{"compound": "NiSi", "space_group": "No. 62", "system": "randomly placed C atoms on Si sites, 24% of Si sites, equivalent to 12.0 per 100 total lattice sites", "method": "LDA on PBEsol geometries", "remark": "many defects may have changed form on relaxing; not fully relaxed", "density of states at the Fermi level [states/(eV atom)]": 0.33}
{"compound": "TiSi2", "space_group": "No. 70", "system": "free-standing 0.95 nm diameter [100] nanowire, a < b < c setting, 24 atoms per wire unit cell, composition Ti8Si16", "method": "PBEsol on rescaled r2SCAN geometries", "remark": "partly reconstructed from the ideal cut; functionals differ widely on its moments; its moments gain little, and may vanish with more k-points", "density of states at the Fermi level [states/(eV atom)]": 0.717}
{"compound": "Zr2Si", "space_group": "No. 140", "system": "randomly placed Si vacancies, 19% of Si sites, equivalent to 6.2 per 100 total lattice sites", "method": "GGA-PBEsol", "density of states at the Fermi level [states/(eV atom)]": 0.61}
{"compound": "TaN", "space_group": "No. 187", "system": "free-standing 0.73 nm diameter [10-10] nanowire, 20-atom Ta10N10 repeat unit", "method": "r²SCAN", "remark": "magnetic here, unlike the bulk, perhaps spuriously", "density of states at the Fermi level (broadened, with the Fermi level inside its gap) [states/(eV atom)]": 0.0236}
{"compound": "ZrN", "space_group": "No. 225", "system": "free-standing 1.83 nm thick (100) film, number of atomic layers N = 8", "method": "PBEsol + non-self-consistent spin-orbit coupling on rescaled r2SCAN geometries", "density of states at the Fermi level [states/(eV atom)]": 0.310}
{"compound": "a-IrAl", "system": "melt-and-quench method", "method": "GGA-PBEsol", "remark": "a learned potential made the glass", "density of states at the Fermi level [states/(eV atom)]": 0.44, "energy above the Pm-3m crystal [eV/atom]": 0.396}
{"compound": "TiAl2", "space_group": "No. 65", "system": "randomly placed Al atoms on Ti sites, 19% of Ti sites, equivalent to 6.2 per 100 total lattice sites", "method": "GGA-PBEsol", "density of states at the Fermi level [states/(eV atom)]": 0.51}
{"compound": "amorphous Ir80C20", "system": "melt-quenched", "method": "GGA-PBEsol", "remark": "some light atoms bonded to each other; not fully relaxed; a learned potential made the glass", "density of states at the Fermi level [states/(eV atom)]": 0.85}